Simulation summary

crystal & space group & system & theory & remark & result & experiment \\
\hline
ordered Si₂.₅Ge₀.₅C & P4̄2m & - & GGA-PBEsol & - & K_0 127 GPa & - \\
titanium orthosilicate & Cmmm & neutral Si_Ti defect, biaxially strained by -2% in the (001) plane (ordered-cell indices), supercell of 24 atoms & r²SCAN & - & theoretical largest eigenvalue gap in the neighborhood of the Fermi level 1.727 eV; theoretical energy separation between the highest filled and lowest empty states 1.727 eV & - \\
MgHgZnTe₃(112̄0) surface & P3m1 & 4.5 Å slab & GGA-PBEsol & - & theoretical bandgap 2.04 eV & - \\
PbSnO₂ & P4/nmm & two-dimensional crystal, 1-layer-thick film & rev-vdW-DF2 & doubtful & ionization potential (IP) 4.52 eV & - \\
indium nitride & - & (110)-oriented slab, approximately 11 Å thick & PBE0@PBE & - & theoretical direct gap E_g,dir 1.446 eV & - \\
In4SnS8 & R3m & P substituting for S (next to 2 In and 1 Sn), 1 in 16 & MACE-MPA-0 (machine-learned potential) & - & substitutional energy 1.70 eV & - \\
pyrite iridium oxide & - & Cr_Ir defect, 1 out of 8 & GGA-PBEsol & doubtful & substitutional energy -3.18 eV & - \\
Sc₃PO₇ & R3m & - & GGA-PBEsol & doubtful: it includes the strain energy of another functional's geometry & E_form -3.23 eV atom⁻¹ & - \\
TiSnS2Se2 & C2/m & sheet, 2 layers & GGA-PBE & - & theoretical bandgap 0.00 eV & - \\
Sc₂TiSiO₇(010) surface & Cm & 8.8 Å slab & GGA-PBEsol & - & theoretical direct gap E_g,dir 3.797 eV & - \\
Sr₂Ba₂IrRhO₈ & Amm2 & - & GGA-PBEsol & - & total magnetic moment per atom 0.09 μB per atom & - \\
ScSbSeTe₂ & R3m & two-dimensional crystal, 1-layer-thick film & PBE+D3(BJ) & doubtful & ionization potential (IP) 4.39 eV & - \\
Tl4Al4P4Sb3As & P3m1 & - & PBEsol+D3(BJ) & - & density of states within about 0.4 eV of the Fermi energy 0.174 states/eV per atom & - \\
chalcopyrite copper aluminum diselenide(110) surface & I4̄2d & 7.9 Å slab & GGA-PBE & - & conduction band minimum below the vacuum level 3.70 eV & - \\
ScIn₃O₆ & R3 & neutral Inᵢ defect, 30-site supercell & GGA-PBE & doubtful & total magnetic moment per cell 0.077 μB; maximum local spin moment 0.016 μB & - \\
ordered Na₀.₅Li₀.₅Ta₀.₅Nb₀.₅O₃ & R3 & - & r²SCAN & - & electron band mass 1.43 m0 & - \\
HfO2 & P42/nmc & - & GGA-PBE & - & theoretical bandgap 4.67 eV & HfO2 (monoclinic, P21/c): band gap 5.7 eV \\
ordered Ta₀.₂₅Nb₀.₇₅N & Imm2 & - & GGA-PBEsol & - & length of lattice vector a 2.931 Å; cell length b 11.44 Å; lattice parameter c 5.078 Å; crystal density 10.06 g/cm³; mean NN distance 2.208 Å; minimum interatomic distance 2.202 Å & - \\
NbSiC₂(112̄0) surface & R3m & 9.6 Å slab & GGA-PBE & - & density of states within about 0.2 eV of the Fermi energy 0.316 states/eV per atom & - \\
AuCuSn₂ & P3m1 & - & GGA-PBE & - & density of states within about 0.4 eV of the Fermi energy 0.345 states/eV per atom & - \\
delta′-NbN & P63/mmc & neutral N vacancy, 36-atom cell, N-rich & r2SCAN+D3(BJ)-ATM & - & defect formation enthalpy ΔH_f 3.31 eV & - \\
WSiC2 & P3m1 & - & PET-OMat-S (machine-learned potential) & - & volume per atom 11.7 Å^3/atom & - \\
InGa₂As₃(112̄0) surface & P3m1 & 6.2 Å slab & optB88-vdW & - & ionization potential (IP) 5.05 eV & - \\
Mg3ZnSiGeO8 & P3m1 & - & GGA-PBEsol & - & E_form -2.40 eV atom⁻¹ & - \\
RuIrSi₄(112̄0) surface & R3̄m & 6.0 Å slab & GGA-PBE & - & theoretical bandgap 0.00 eV & - \\
HfSeTe & P3m1 & Br_Se defect, 1 out of 9 & MACE-MPA-0 (machine-learned potential) & doubtful: it includes the strain energy of another functional's geometry & substitutional energy -0.01 eV & - \\
ordered NiSb₀.₅As₀.₅ & P6̄m2 & - & GGA-PBEsol & - & E_form -0.29 eV atom⁻¹ & - \\
SnGe & F-43m & - & GGA-PBEsol & - & length of lattice vector a 6.116 Å & - \\
LiScS₂ & P3m1 & As_S defect (site 6 of 6), 1 out of 18 & AM05 & - & theoretical largest eigenvalue gap in the neighborhood of the Fermi level 0.424 eV; theoretical energy separation between the highest filled and lowest empty states 0.424 eV & - \\
FeCo₃B₂(110) surface & Fmm2 & 5.5 Å slab & GGA-PBE & - & density of states within about 0.2 eV of the Fermi energy 0.908 states/eV per atom; spin polarisation near the Fermi level -54.03 %; maximum local spin moment 2.517 μB & - \\
silica & C2 & neutral V_O defect (site 5 of 5), 36-site supercell & GGA-PBEsol & - & average outward breathing displacement of the defect's nearest neighbours -0.230 Å; largest atomic shift in the host crystal 0.235 Å & - \\
tin dioxide(0001) surface & P3₁21 & 10.4 Å slab & DFT-LDA & - & conduction band minimum below the vacuum level 5.79 eV & SnO2 (P42/mnm): electron affinity 4.8 eV \\